{"compound": "w-BeO with a 180° domain wall on (31-40)", "system": "IDB* structure, kink-kink separation 3.5 cells, kink-mediated wall motion using the existing kinks, ε_biax = +4% (⊥ polar axis)", "method": "HSE06 on r²SCAN+rVV10 geometries", "remark": "not checked against measurements; small changes of the gap are unreliable", "calculated band gap Eg (of a single domain, on the supercell's k-mesh) [eV]": 8.78, "calculated band gap Eg (with the walls, on the supercell's k-mesh) [eV]": 8.70, "ΔE_VBM relative to a single domain [eV]": 0.05, "conduction-band edge shift relative to a single domain [eV]": -0.03}